| Compound | Space group | Case | Functional | Remark | Result |
|---|---|---|---|---|---|
| a-Ta2O5 | - | reaction Ta-O + HCl → Ta-Cl + H-O of one molecule with one Ta-O bond, representative scissile bond of 1.9 Å, attacked Ta center 6-fold coordinated by O, departing O 2-fold by Ta with a bond angle of 141° | r2SCAN+rVV10 | a learned potential made the glass | calculated gap of the cell at Γ (before the molecule comes) 3.70 eV |
| dissociation of adsorbed WOF4 into adsorbed WOF3 and F on W-covered, Si-terminated tetragonal WSi2(112) (18.5 W nm⁻²) | - | A = 1.24 nm² | rev-vdW-DF2 | this method missed its lab check on clean surfaces' barriers; an adsorbed state may be short-lived; it may split as it lands; the layer is metastable; only an estimate, as no saddle converged | activation barrier from the adsorbed reactant 0.01 eV |
| YAG (Y3Al5O12) | Ia-3d | vanadium (V, which isn't a vacancy) on Y's site | HSE06 | less sure for a partly filled d or f shell; the host's gap may be too narrow; this method missed its lab check | transition level above valence band (+2/+1) 0.75 eV; transition level below conduction band (+2/+1) 5.53 eV; transition level above valence band (+1/0) 1.82 eV; transition level below conduction band (+1/0) 4.46 eV; transition level above valence band (0/-1) 4.41 eV; transition level below conduction band (0/-1) 1.87 eV |
| SiCl3 on nickel-terminated δ-Ni2Si(100) (axes b < a < c) with a pre-existing oxygen coverage of 7.6 atoms per nm² | - | A = 1.05 nm² | rev-vdW-DF2 | this method missed its lab check on clean surfaces; the surface itself rearranges; the layer rearranges into a higher form than its reference, and a lower one may exist; the layer has a lower arrangement that the search missed; may include a further rebuilding of the surface | formation energy (against HCl(g), SiH4(g) and H2(g)) -3.67 eV; change in adsorption energy from the clean surface (positive if weaker) 0.30 eV |
| MoOBr4 adspecies on the Si termination of Mo5Si3(110) | - | - | detailed balance with unit sticking on r2SCAN+rVV10//rev-vdW-DF2 | the same calculation in rev-vdW-DF2 missed its lab check on binding energies | log10 of the desorption rate constant in s⁻¹ (200 °C) -25.7; log10 of the desorption rate constant in s⁻¹ (300 °C) -18.0; log10 of the desorption rate constant in s⁻¹ (400 °C) -12.7 |
| reaction Rh(cod)(Cp)* → Rh(Cp)* + cod* on Rh(211) precovered with 7.9 O per nm² | - | 1.78 nm² cell, cod: 1,5-cyclooctadiene | RPBE//rev-vdW-DF2 | DFT didn't follow the whole path; the clean surface's value is doubtful; it binds differently on the clean surface; the top lies below the separated reactants or products | energy of the transition state less that on the clean surface, both relative to the gas 1.15 eV |
| w-AlN | - | nearest-neighbor Y_Al–Si_Al pair, lowest formation energy configuration for each q | DD-r2SCAN | not checked against measurements | lowest principal value of the elastic dipole (positive if it expands the crystal) (charge -1, Fermi level at the valence band top) 12.1 eV; middle principal value of the elastic dipole (positive if it expands the crystal) (charge -1, Fermi level at the valence band top) 19.5 eV; highest principal value of the elastic dipole (positive if it expands the crystal) (charge -1, Fermi level at the valence band top) 27.9 eV |
| gaseous Ga(allyl)2 | - | name: bis(allyl)gallium | G0W0@ωB97X-D3(BJ)//ωB97X-D3(BJ) | not checked against measurements | binding energy of occupied level 19 (counted from the highest, with levels of like energy grouped) 25.4 eV; binding energy of occupied level 20 (counted from the highest, with levels of like energy grouped) 25.5 eV |
| reaction Ir(EtCp)(cod)* → Ir(EtCp)* + cod* on Ir(111) precovered with 5.6 CO per nm² | - | 1.61 nm² cell, cod: 1,5-cyclooctadiene | harmonic transition-state theory on RPBE//rev-vdW-DF2 | the barrier may be too high, as the path starts above the reactants' lowest state; DFT didn't follow the whole path; may be too fast, as any rise to the separated fragments isn't counted; the reactant is unbound in this method, so this means little | log10 of the forward rate constant in s⁻¹ (200 °C) -24.5; log10 of the forward rate constant in s⁻¹ (300 °C) -18.0; log10 of the forward rate constant in s⁻¹ (400 °C) -13.4 |
| a shorted capacitor of wurtzite Al0.86B0.14N (0001) between Ir(111) electrodes | - | 8 cation planes thick, ordered alloy with zigzag chains of the rarer cation, fcc Ir strained to fit the film, abrupt single-domain model | TASK on r2SCAN+rVV10 geometries | the same calculation in r2SCAN+rVV10 missed its lab check; includes any change in the interface's bonding | change in the electron barrier on polarization switching (pointing away from the electrode minus toward it) 0.77 eV |
| dissociative electron attachment to gas-phase NbF5(PH3) yielding NbF4(PH3)⁻ + F | - | - | CCSD(T)//ωB97X-D3(BJ) | not checked against measurements; a ground state's spin is unsure | thermochemical threshold energy at 0 K 4.16 eV |
| monoclinic Ga2O3 | - | nearest-neighbor S_O–Mg_Ga pair, charge +3, at a 6-fold site of Ga and a 3-fold site of O, C1 symmetry, local vibrational mode: the 2nd highest of 2, mainly a stretch of O-S | RPBE at r2SCAN's lattice | its lab check passed, but had no case like this; may lie within the host's longitudinal optical band | harmonic wavenumber 804 cm-1 |
| Q³ α-cristobalite SiO2(101) surface (4.9 SiOH nm⁻²) | - | band of the O-H stretch of weakly hydrogen-bonded OH bonded to Si (the higher in wavenumber of 2 such; 2 modes per cell) at the reacting site before the step Ru(chd)(CO)3 → Ru(chd)(CO)2* + CO (chd = 1,3-cyclohexadiene), simulation cell of 1.6 nm² | PBEsol | - | mean length of the stretching bonds 0.979 Å |
| antipolar orthorhombic (Pbca) ZrO2 with La on 6.25% of the cation sites and Nb on 6.25% of the cation sites | - | clamped to the polar phase's (001) plane at -2% biaxial strain, in its own lowest orientation, one quasi-random Zr28La2Nb2O64 cell | LDA | not checked against measurements | calculated band gap (counting any defect levels) 3.05 eV |
| amorphous InGaO_x (In/Ga = 1/2) | - | O atom (bonded to 1 In and 3 Ga; to 3 Ga without the defect; 3.13 Å from the defect) at an O vacancy with one H 4.3 Å away (charge +1; as H on metal; the missing O was bonded to 1 In and 2 Ga; the metals nearest to the vacant site are Ga at 1.9 Å, In at 2.0 Å, Ga at 2.3 Å, In at 2.9 Å and Ga at 3.5 Å) | r2SCAN | such values missed their lab check; a learned potential made the glass | quadrupole coupling C_Q of ¹⁷O -1.80 MHz; field-gradient asymmetry η 0.55 |
| silicon ingress at the (111) face of platinum | - | Si coverage 2.1 × 10¹⁴ cm⁻², on-surface → subsurface (to 2.15 Å depth), lowest-energy site for each | rev-vdW-DF2 + harmonic transition-state theory | not checked against measurements; a lower route may have been missed; the saddle leads to a state with a displaced host atom | log10 of the rate constant in s⁻¹ (200 °C) 2.6; log10 of the rate constant in s⁻¹ (300 °C) 4.3; log10 of the rate constant in s⁻¹ (400 °C) 5.5 |